Simulation summary

| crystal | symmetry | system | method | remark | result |
|---|---|---|---|---|---|
| Ba2FeNbO6 | P4/mmm, no. 123 | spins alternating (001) planes | DFT (PBE) | - | DOS within ~0.4 eV of E_F 0.200 states/eV per atom; largest local spin magnetic moment μ_spin 3.545 Bohr magnetons; E − E_FM (reference started ferromagnetic) -8.78 meV per Fe atom |
| CrTiCN | Pmmm | +1.5% shear strain between [010] and [001] | r2SCAN meta-GGA | - | DOS within ~0.4 eV of E_F 0.072 states/eV per atom; largest local spin magnetic moment μ_spin 2.531 Bohr magnetons |
| Co6GeSi5 | Pmm2 | - | DFT (PBEsol) | - | DOS within ~0.4 eV of E_F 0.697 states/eV per atom; spin polarization around the Fermi energy -5.19 %; largest local spin magnetic moment μ_spin 0.413 Bohr magnetons |
| Ti2GeSi3 | C222 | - | DFT-LDA | - | DOS within ~0.4 eV of E_F 0.367 states/eV per atom |
| Pd5Pb3 | Pbam, no. 55 | - | DFT (PBE) | - | DOS within ~0.4 eV of E_F 0.477 states/eV per atom |
| Ni4AlAs3 | P-3m1, no. 164 | P-3m1 order with 12% unlike pairs | r2SCAN meta-GGA | - | DOS within ~0.4 eV of E_F 0.483 states/eV per atom |
| Ti2VSnSe8 | P-3m1, no. 164 | on the lattice of Hf2VSnSe8 | PBE+D3(BJ) | - | DOS within ~0.4 eV of E_F 0.451 states/eV per atom; spin polarization around the Fermi energy 38.54 %; largest local spin magnetic moment μ_spin 1.352 Bohr magnetons |
| SnIn | P4/mmm, no. 123 | - | DFT (PBEsol) | doubtful: the k-mesh, or the interpolation on it, may be too coarse | DOS within ~0.4 eV of E_F 0.503 states/eV per atom; total energy with respect to the C2/m-ordered phase 5.371 meV per atom |